DFT-r2SCAN run on NdCoSi3 in I4mm finished: density = 5.88 g/cm³, energy above competing phases = -2 meV/atom, states at Fermi level = 0.34 per eV per atom